Simulation summary

Formula & Space group & Theory & Distance to the next valence band [eV] \\
\hline
Cs2HfCl2F4 & C2/m & r²SCAN+rVV10 & 0.00 \\
CH8N4O4S & P-1 & r²SCAN+rVV10 & 0.01 \\
Rb4Re6S13 & C2/c & r²SCAN+rVV10 & 0.08 \\
SrInBr2Cl & P21/m & r²SCAN+rVV10 & 0.22 \\
Cs3PrAc2O6 & C2/m & DFT (r2SCAN) & 0.01 \\
FrSr2AtO6 & R3 & DFT (r2SCAN) & 0.01 \\
Ca4P2Se & Fd-3m & r²SCAN+rVV10 & 0.00 \\
Rb2Zn(CO3)2 & C2/m & DFT (r2SCAN) & 0.31 \\
CsTaTeO6 & P312 & DFT (r2SCAN) & 0.26 \\
Pm2UO6 & Immm & DFT (r2SCAN) & 0.31 \\
ordered Hg0.2Cd0.8Se & R3m & r²SCAN+rVV10 & 0.00 \\
SrLaGaO4 (strontium lanthanum gallate) & I4mm & DFT (r2SCAN) & 0.06 \\
Rb3Tm2Cu4Br13 & Pn-3 & r²SCAN+rVV10 & 0.00 \\
TiAuIn & F-43m & DFT (r2SCAN) & 0.00 \\
AlP3O9 & Cc & DFT (r2SCAN) & 0.10 \\
C3H7NO2 & P212121 & r²SCAN+rVV10 & 0.00 \\
CsK2CuO2 & Pnnm & DFT (r2SCAN) & 0.00 \\
Cs2RbHgF5 & Immm & DFT (r2SCAN) & 0.28 \\
LiBaInO3 & P2_1/m & DFT (r2SCAN) & 0.00 \\
BaSr3Zr4O12 & Pm & DFT (r2SCAN) & 0.00 \\
TlIn2PaBr8 & P2/m & r²SCAN+rVV10 & 0.52 \\
NaYMgWO6 & P21 & DFT (r2SCAN) & 0.00 \\
Al2(PO4)(OH)3 & C2/m & DFT (r2SCAN) & 0.01 \\
Na2InAlF6 & R3 & DFT (r2SCAN) & 2.60 \\
ordered Sb2Se1.5S1.5 & Pmc2_1 & r²SCAN+rVV10 & 0.00 \\
K2NiF4-type Sr2ZrO4 & - & DFT (r2SCAN) & 0.27 \\
Ca2MgO3 & P-3m1 & DFT (r2SCAN) & 0.04 \\
Sr2Bi2Se5 & P-3m1 & r²SCAN+rVV10 & 0.79 \\
C15H14N2 & Fdd2 & r²SCAN+rVV10 & 0.00 \\
HgAl4O7 & C2/c & DFT (r2SCAN) & 0.07 \\
CaCd2ZnO4 & P2/m & DFT (r2SCAN) & 0.07 \\
Tl6Br5F & C2/m & r²SCAN+rVV10 & 0.41 \\